DFT-LDA predicts that h-boron nitride (P63/mmc) (+3% (0001) biaxial strain) has an energy difference ΔE with respect to the unstrained lattice of 50.84 meV/atom and a direction-averaged in-plane stress σip (positive for tension) of 28.78 GPa.
GGA-PBEsol gives antifluorite dilithium selenide ((110) plane strained biaxially by +1.5%, remaining dimensions unchanged) an energy difference ΔE with respect to the unstrained lattice of 2.049 meV/atom and a direction-averaged in-plane stress σip (positive for tension) of 1.246 GPa.
r2SCAN meta-GGA gives a sheet of HfSiTe (+1% biaxial strain in its plane) an energy difference ΔE with respect to the unstrained lattice of 2.703 meV/atom and a mean in-plane 2D stress (positive = tensile) of 2.074 N/m.
MACE-MPA-0 (machine-learned potential) predicts that a two-dimensional structure of InAsS4 (both in-plane lattice constants changed by +4%) has an energy difference ΔE with respect to the unstrained lattice of 22.41 meV/atom and a mean in-plane 2D stress (positive = tensile) of 2.153 N/m.
rigid-ion Morse (force field) predicts that orthorhombic barium strontium titanium oxide (Ba2SrTi3O9) (Cmmm) (-2% (001) biaxial strain) has an energy difference ΔE with respect to the unstrained lattice of 7.430 meV/atom and a direction-averaged in-plane stress σip (positive for tension) of -4.878 GPa.
GGA-PBE predicts that Be4CuAl (F-43m) (-4.5% biaxial strain in the (110) plane, other dimensions held) (remark: doubtful) has an energy difference ΔE with respect to the unstrained lattice of 44.93 meV/atom.
PET-OMat-S (machine-learned potential) predicts that HfZrO4 (I41/a) (-2.4% uniaxial strain along [001]) has an energy difference ΔE with respect to the unstrained lattice of 5.589 meV/atom and a stress along the uniaxial loading direction (positive for tension) of -6.831 GPa.
non-SCC DFTB (tight binding) gives willemite-II Si3N4 (I-43d) (+1.12% shear strain between [001] and [110]) an energy difference ΔE with respect to the unstrained lattice of 0.695 meV/atom and a τ_shear of 2.091 GPa.
PET-OMAD-S (machine-learned potential) gives orthorhombic ordered Sn0.4Si0.6 (Imm2) (+0.75% shear, axes [100] and [001]) an energy difference ΔE with respect to the unstrained lattice of 0.173 meV/atom and a τ_shear of 0.283 GPa.
PBE+D3(BJ) predicts that hexagonal ordered W0.5Mo0.5Se2 (P-6m2) (uniaxial strain ∥ [0001]: -0.75%) has an energy difference ΔE with respect to the unstrained lattice of 0.287 meV/atom and a stress along the uniaxial loading direction (positive for tension) of -0.523 GPa.
GGA-PBE gives Ba2SrPbO (P4/mmm) (+1.2% biaxial strain in the (001) plane) (remark: doubtful) an energy difference ΔE with respect to the unstrained lattice of 1.713 meV/atom.
Buckingham (force field) gives hexagonal TiO2 (titania) (P6222) (+3% shear, axes [1-100] and [11-20]) an energy difference ΔE with respect to the unstrained lattice of 0.757 meV/atom and a τ_shear of 0.378 GPa.
PET-OMat-S (machine-learned potential) gives Ti2TaNbB8 (Pmmm) (+3% biaxial strain in the (100) plane, other dimensions held) an energy difference ΔE with respect to the unstrained lattice of 30.49 meV/atom and a direction-averaged in-plane stress σip (positive for tension) of 16.95 GPa.
Stillinger-Weber (force field) gives Cd4HgTe5 (R3m) (+1.6% biaxial strain in the (0001) plane) an energy difference ΔE with respect to the unstrained lattice of 4.173 meV/atom and a direction-averaged in-plane stress σip (positive for tension) of 1.212 GPa.
PET-OMat-S (machine-learned potential) predicts that EuGaO3 (C2/m) (+1.6% uniaxial strain along [100], other dimensions held) has an energy difference ΔE with respect to the unstrained lattice of 1.927 meV/atom and a stress along the uniaxial loading direction (positive for tension) of 2.610 GPa.
PET-MAD-S 1.6 (machine-learned potential) gives orthorhombic NbMoTiVSi4 (Pmm2) (+2.4% (010) biaxial strain) an energy difference ΔE with respect to the unstrained lattice of 6.911 meV/atom and a direction-averaged in-plane stress σip (positive for tension) of 1.813 GPa.
CHGNet 0.3.0 (machine-learned potential) predicts that orthorhombic cadmium manganese telluride (CdMnTe2) (Cmmm) (+1% (100) biaxial strain) has an energy difference ΔE with respect to the unstrained lattice of 1.040 meV/atom and a direction-averaged in-plane stress σip (positive for tension) of 0.601 GPa.
PBE+D3(BJ) predicts that orthorhombic ordered W0.75Mo0.25Se2 (Pmm2) (+2% (010) biaxial strain) has an energy difference ΔE with respect to the unstrained lattice of 10.54 meV/atom and a direction-averaged in-plane stress σip (positive for tension) of 4.290 GPa.
PET-OMat-S (machine-learned potential) predicts that tetragonal In3SbP2 (I-4m2) (-1.5% (110) biaxial strain) has an energy difference ΔE with respect to the unstrained lattice of 3.004 meV/atom and a direction-averaged in-plane stress σip (positive for tension) of -1.064 GPa.
PET-OMat-S (machine-learned potential) gives Ta5P6 (P63/mcm) (+1% uniaxial strain along [11-20]) an energy difference ΔE with respect to the unstrained lattice of 0.630 meV/atom and a stress along the uniaxial loading direction (positive for tension) of 1.236 GPa.
PET-OMAD-S (machine-learned potential) gives trigonal yttrium aluminum nitride (YAlN2) (P3m1) ((0001) plane strained biaxially by -2.4%, remaining dimensions unchanged) an energy difference ΔE with respect to the unstrained lattice of 15.74 meV/atom and a direction-averaged in-plane stress σip (positive for tension) of -7.904 GPa.
PET-OMat-S (machine-learned potential) predicts that tetragonal Ag2ZnGeS4 (I-4) ((001) plane strained biaxially by +1.5%, remaining dimensions unchanged) has an energy difference ΔE with respect to the unstrained lattice of 3.870 meV/atom and a direction-averaged in-plane stress σip (positive for tension) of 1.813 GPa.
GGA-PBEsol predicts that monoclinic ordered Ge1.5Si1.5N4 (Pm) (-3% (001) biaxial strain) has an energy difference ΔE with respect to the unstrained lattice of 25.66 meV/atom and a direction-averaged in-plane stress σip (positive for tension) of -12.18 GPa.
SevenNet-l3i5 (machine-learned potential) predicts that Be2Si (Fm-3m) (-1% biaxial strain in the (001) plane) has an energy difference ΔE with respect to the unstrained lattice of 0.389 meV/atom and a direction-averaged in-plane stress σip (positive for tension) of -0.484 GPa.